DFT results

Within B3LYP-D4/C-PCM, the second intermediate in the aqueous cleavage of the Si-N bond of Si(NH2)3-NHSiH3 (a cluster model of silicon nitride) by H3PO4 (3 further explicit waters, etchant at 1 mol/L, associative path; at this point: adduct) is found to have a Si-N distance (bond to the leaving group) of 1.726 Å, a Si-O distance (new bond) of 1.675 Å and an angle between the new bond and the bond to the leaving group of 116 degrees.
Within B3LYP-D4/C-PCM, the second transition state in the aqueous cleavage of the Si-N bond of Si(NH2)2F-N(SiH3)2 (a cluster model of silicon nitride) by water (3 further explicit waters, in pure water, associative path; at this point: 3 H transfers) is found to have a Si-N distance (bond to the leaving group) of 1.772 Å and a magnitude of the imaginary frequency of 419 cm-1.
Within B3LYP-D4/C-PCM, the first transition state in the aqueous cleavage of the Si-N bond of SiF2-NH in the ring SiF2NH(SiH2NH)2 (a cluster model of silicon nitride) by OH⁻ (3 further explicit waters, etchant at 1 mol/L, associative path; at this point: Si-O forms) is found to have a Si-N distance (bond to the leaving group) of 1.725 Å, a magnitude of the imaginary frequency of 107 cm-1, a Si-O distance (forming bond) of 2.631 Å and an angle between the forming bond and the bond to the leaving group of 177 degrees.
the first intermediate in the aqueous cleavage of the Si-N bond of Si(OH)3-NHSiH3 (a cluster model of silicon nitride) by H2O2 (keeping its O-O bond) (3 further explicit waters, etchant at 1 mol/L, associative path; at this point: adduct) was studied in B3LYP-D4/C-PCM, where its Si-N distance (bond to the leaving group) equals 1.782 Å.
the first intermediate (INT1) in the aqueous reaction of HF with SiF$_{3}$-NH$_{2}$ (silicon nitride cluster model, Si-N scission) (3 further explicit waters, etchant at 1 mol/L, associative path; at this point: adduct) was studied in B3LYP-D4/C-PCM, where its Si-N distance (bond to the leaving group) equals 1.749 Å.
the transition state of the gas-phase reaction Si(CH3)3(NHSi(CH3)3) + SiH(NH2)3 → SiH(CH3)3 + Si(CH3)3(NHSi(NH2)3) (singlet path; second reactant: a molecular model of a hydride on nitride; surface modeled: silicon nitride) was studied in ωB97X-D3(BJ), where its Si-N distance (breaking bond) equals 2.08 Å, its Si-N Mayer bond order (breaking bond) equals 0.55, its Si-H distance (breaking bond) equals 1.99 Å, its Si-H Mayer bond order (breaking bond) equals 0.19, its Si-H distance (forming bond) equals 1.59 Å and its Si-H Mayer bond order (forming bond) equals 0.69.
the transition state of the gas-phase reaction Si(CH3)3(NHSi(CH3)3) + Si(NH2)(OSiH3)3 → Si(CH3)3(NHSi(OSiH3)3) + Si(CH3)3(NH2) (singlet path; second reactant: a molecular model of an amino group on oxide; surface modeled: silicon oxynitride) was studied in ωB97X-D3(BJ), where its Si-N distance (breaking bond) equals 1.89 Å, its Si-N Mayer bond order (breaking bond) equals 0.76, its H-N distance (breaking bond) equals 1.71 Å, its H-N Mayer bond order (breaking bond) equals 0.14, its Si-N distance (forming bond) equals 2.37 Å and its Si-N Mayer bond order (forming bond) equals 0.37.
Within B3LYP-D4/C-PCM, the fifth intermediate in the aqueous cleavage of the Si-N bond of Si(NH2)2F-NHSiH3 (a cluster model of silicon nitride) by water (helped by H3PO4) (3 further explicit waters, etchant at 1 mol/L, associative path; at this point: adduct) is found to have a Si-N distance (bond to the leaving group) of 1.714 Å, a Si-O distance (new bond) of 1.651 Å and an angle between the new bond and the bond to the leaving group of 127 degrees.
Within B3LYP-D4/C-PCM, the second transition state (TS2) for breaking the Si-N bond of the Si3N4 model cluster Si(NH$_{2}$)$_{3}$-NHSi(NH$_{2}$)$_{3}$ with OH⁻(aq) (3 further explicit waters, etchant at 1 mol/L, associative path; at this point: H transfer) is found to have a Si-N distance (bond to the leaving group) of 1.777 Å and a magnitude of the imaginary frequency of 1030 cm-1.
the fourth transition state in the aqueous cleavage of the Si-N bond of SiH(NH2)2-NHSiH3 (a cluster model of hydrogen-rich nitride or polysilazane) by H3PO4 (3 further explicit waters, etchant at 1 mol/L, associative path; at this point: H transfer) was studied in B3LYP-D4/C-PCM, where its Si-N distance (bond to the leaving group) equals 1.874 Å and its magnitude of the imaginary frequency equals 404 cm-1.
Within B3LYP-D4/C-PCM, the second transition state in the aqueous cleavage of the Si-N bond of Si(OPO(OH)2)(OH)2-NHSiH3 (a cluster model of nitride in phosphoric acid) by H3PO4 (3 further explicit waters, etchant at 1 mol/L, associative path; at this point: Si-N breaks) is found to have a Si-N distance (bond to the leaving group) of 2.578 Å and a magnitude of the imaginary frequency of 119 cm-1.
the second saddle point along the reaction coordinate for Si–N cleavage by OH⁻ in water (SiCN modeled as a Si(NH$_{2}$)$_{3}$-NHSi(CH$_{3}$)$_{3}$ cluster) (3 further explicit waters, etchant at 1 mol/L, associative path; at this point: H transfer) was studied in B3LYP-D4/C-PCM, where its Si-N distance (bond to the leaving group) equals 1.968 Å and its magnitude of the imaginary frequency equals 1108 cm-1.
Within B3LYP-D4/C-PCM, the second intermediate in the aqueous cleavage of the Si-N bond of Si(NH2)2F-NHSiH3 (a cluster model of silicon nitride) by water (no further explicit waters, etchant at 1 mol/L, associative path; at this point: adduct) is found to have a Si-N distance (bond to the leaving group) of 2.050 Å, a Si-O distance (new bond) of 1.580 Å and an angle between the new bond and the bond to the leaving group of 93 degrees.
the second transition state in the aqueous cleavage of the Si-N bond of SiF3-N(SiH3)2 (a cluster model of silicon nitride) by water (helped by F⁻) (3 further explicit waters, etchant at 1 mol/L, associative path; at this point: Si-O forms) was studied in B3LYP-D4/C-PCM, where its Si-N distance (bond to the leaving group) equals 1.746 Å, its magnitude of the imaginary frequency equals 81 cm-1, its Si-O distance (forming bond) equals 2.828 Å and its angle between the forming bond and the bond to the leaving group equals 178 degrees.
the second intermediate in the aqueous cleavage of the Si-N bond of SiF3-NHSiH3 (a cluster model of silicon nitride) by water (helped by ethylenediamine) (3 further explicit waters, etchant at 1 mol/L, associative path; at this point: adduct) was studied in B3LYP-D4/C-PCM, where its Si-N distance (bond to the leaving group) equals 1.724 Å, its Si-O distance (new bond) equals 1.659 Å and its angle between the new bond and the bond to the leaving group equals 124 degrees.
the first transition state in the aqueous cleavage of the Si-N bond of Si(NHSiH3)3-NH2 (a cluster model of silicon nitride) by water (helped by ethylenediamine) (3 further explicit waters, etchant at 1 mol/L, associative path; at this point: Si-O forms and H transfer) was studied in B3LYP-D4/C-PCM, where its Si-N distance (bond to the leaving group) equals 1.758 Å, its magnitude of the imaginary frequency equals 812 cm-1, its Si-O distance (forming bond) equals 1.934 Å and its angle between the forming bond and the bond to the leaving group equals 86 degrees.
the second Si–N cleavage intermediate of Si(NH$_{2}$)F$_{2}$-NH$_{2}$ (SiN_x cluster model) in aqueous medium with H$_{3}$PO$_{4}$ as the attacking reagent (3 further explicit waters, etchant at 1 mol/L, associative path; at this point: adduct) was studied in B3LYP-D4/C-PCM, where its Si-N distance (bond to the leaving group) equals 1.723 Å, its Si-O distance (new bond) equals 1.687 Å and its angle between the new bond and the bond to the leaving group equals 120 degrees.
Within ωB97X-D3(BJ), the transition state of the gas-phase ligand exchange Ti(N(CH3)2)4 + SiH2Cl2 → Ti(N(CH3)2)3Cl + SiH2ClN(CH3)2 (singlet-state reaction) is found to have a Si-N distance (forming bond) of 1.86 Å and a Si-N Mayer bond order (forming bond) of 0.75.
the intermediate in the aqueous cleavage of the Si-N bond of Si(NH2)3-NHCH3 (a cluster model of SiCN) by water (3 further explicit waters, in pure water, associative path; at this point: adduct) was studied in B3LYP-D4/C-PCM, where its Si-N distance (bond to the leaving group) equals 2.116 Å, its Si-O distance (new bond) equals 1.753 Å and its angle between the new bond and the bond to the leaving group equals 176 degrees.
Within B3LYP-D4/C-PCM, the second transition state in the aqueous cleavage of the Si-N bond of Si(NH2)2F-NHSiH3 (a cluster model of silicon nitride) by H2O2 (keeping its O-O bond) (3 further explicit waters, etchant at 1 mol/L, associative path; at this point: H transfer) (remark: a structure keeps a stray imaginary mode) is found to have a Si-N distance (bond to the leaving group) of 1.721 Å and a magnitude of the imaginary frequency of 712 cm-1.
Within B3LYP-D4/C-PCM, the third intermediate in the aqueous cleavage of the Si-N bond of SiF3-NH2 (a cluster model of silicon nitride) by acid hydrolysis with H3O⁺ (3 further explicit waters, etchant at 1 mol/L, associative path; at this point: adduct) is found to have a Si-N distance (bond to the leaving group) of 1.924 Å, a Si-O distance (new bond) of 1.666 Å and an angle between the new bond and the bond to the leaving group of 88 degrees.
Within B3LYP-D4/C-PCM, the third transition state for Si–N bond cleavage by aqueous NH$_{2}$O⁻ in the silicon nitride cluster model SiF$_{3}$-NHSiH$_{3}$ (3 further explicit waters, etchant at 1 mol/L, associative path; at this point: Si-O forms) is found to have a Si-N distance (bond to the leaving group) of 1.765 Å, a magnitude of the imaginary frequency of 80 cm-1, a Si-O distance (forming bond) of 2.355 Å and an angle between the forming bond and the bond to the leaving group of 85 degrees.
the first transition state in the aqueous cleavage of the Si-N bond of Si(NH2)2(OH)-NHSiH3 (a cluster model of silicon nitride) by OH⁻ (1 further explicit water, etchant at 1 mol/L, associative path; at this point: Si-O forms) was studied in B3LYP-D4/C-PCM, where its Si-N distance (bond to the leaving group) equals 1.741 Å, its magnitude of the imaginary frequency equals 181 cm-1, its Si-O distance (forming bond) equals 2.413 Å and its angle between the forming bond and the bond to the leaving group equals 80 degrees.
the second transition state in the aqueous cleavage of the Si-N bond of Si(OSiH3)2(OH)-NHSiH3 (a cluster model of silicon oxynitride) by HF (3 further explicit waters, etchant at 1 mol/L, associative path; at this point: H transfer) was studied in B3LYP-D4/C-PCM, where its Si-N distance (bond to the leaving group) equals 1.803 Å and its magnitude of the imaginary frequency equals 787 cm-1.
Within B3LYP-D4/C-PCM, the fourth transition state in the aqueous cleavage of the Si-N bond of Si(NHSiH3)2(OH)-NHSiH3 (a cluster model of silicon nitride) by water (helped by ethylenediamine) (3 further explicit waters, etchant at 1 mol/L, associative path; at this point: Si-N breaks) is found to have a Si-N distance (bond to the leaving group) of 2.431 Å and a magnitude of the imaginary frequency of 102 cm-1.
transition state 1 of the Si(NHSiH$_{3}$)F$_{2}$-NHSiH$_{3}$ + OH⁻ reaction in water (Si-N cleavage, silicon nitride cluster model) (3 further explicit waters, etchant at 1 mol/L, associative path; at this point: Si-O forms and H transfer) was studied in B3LYP-D4/C-PCM, where its Si-N distance (bond to the leaving group) equals 1.696 Å, its magnitude of the imaginary frequency equals 53 cm-1, its Si-O distance (forming bond) equals 2.628 Å and its angle between the forming bond and the bond to the leaving group equals 79 degrees.
the first transition state in the aqueous cleavage of the Si-N bond of Si(OH)3-NH2 (a cluster model of silicon nitride) by water (4 further explicit waters, in pure water, associative path; at this point: Si-O forms and H transfer) was studied in B3LYP-D4/C-PCM, where its Si-N distance (bond to the leaving group) equals 1.941 Å, its magnitude of the imaginary frequency equals 779 cm-1, its Si-O distance (forming bond) equals 1.999 Å and its angle between the forming bond and the bond to the leaving group equals 172 degrees.
Within B3LYP-D4/C-PCM, the second transition state in the aqueous cleavage of the Si-N bond of SiF3-NHSiH3 (a cluster model of silicon nitride) by HF (3 further explicit waters, etchant at 1 mol/L, associative path; at this point: 2 H transfers) is found to have a Si-N distance (bond to the leaving group) of 1.783 Å and a magnitude of the imaginary frequency of 902 cm-1.
the third intermediate in the aqueous cleavage of the Si-N bond of Si(NH2)2F-NHSiH3 (a cluster model of silicon nitride) by acid hydrolysis with H3O⁺ (6 further explicit waters, etchant at 1 mol/L, associative path; at this point: adduct) was studied in B3LYP-D4/C-PCM, where its Si-N distance (bond to the leaving group) equals 1.711 Å, its Si-O distance (new bond) equals 1.650 Å and its angle between the new bond and the bond to the leaving group equals 128 degrees.
Within B3LYP-D4/C-PCM, the third intermediate in the aqueous cleavage of the Si-N bond of Si(NH2)F2-NH2 (a cluster model of silicon nitride) by acid hydrolysis with H3O⁺ (3 further explicit waters, etchant at 1 mol/L, associative path; at this point: adduct) is found to have a Si-N distance (bond to the leaving group) of 1.749 Å, a Si-O distance (new bond) of 1.672 Å and an angle between the new bond and the bond to the leaving group of 121 degrees.
Within B3LYP-D4/C-PCM, the third transition state for Si–N bond cleavage by aqueous HF$_{2}$⁻ in the silicon nitride cluster model Si(OH)$_{3}$-NHSiF$_{3}$ (3 further explicit waters, etchant at 1 mol/L, associative path; at this point: 2 H transfers) is found to have a Si-N distance (bond to the leaving group) of 1.929 Å and a magnitude of the imaginary frequency of 1016 cm-1.
the first intermediate in the aqueous cleavage of the Si-N bond of SiF3-N(SiH3)2 (a cluster model of silicon nitride) by water (helped by HF) (3 further explicit waters, etchant at 1 mol/L, associative path; at this point: adduct) was studied in B3LYP-D4/C-PCM, where its Si-N distance (bond to the leaving group) equals 1.730 Å.